Task: estimate the rev-vdW-DF2 result for ZrSnPtS4Se2 (#8).
Answer: atomic volume 23.3 Å^3/atom